distorted-rutile NbO2 in #88, interstitial N atom (N_i) / HSE06 (remark: this charge state isn't settled) / closest nitrogen–niobium distance, charge state +3 2.07 angstrom / closest nitrogen–niobium distance, charge state +1 2.05 angstrom / closest nitrogen–niobium distance, charge state -3 2.06 angstrom